Computed values

r2SCAN+rVV10 gives one Ir atom adsorbed on the Ru(0001) slab with an applied equibiaxial tensile strain of 1.5% a distance to the nearest Ru atom (at the easiest hop's saddle) of 2.36 Å, a height above the clean surface's outermost atom (at the easiest hop's saddle) of 1.79 Å, a Bader charge (at the easiest hop's saddle) of -0.36 e and a magnitude of its Hirshfeld spin moment (at the easiest hop's saddle) of 0.96 μB.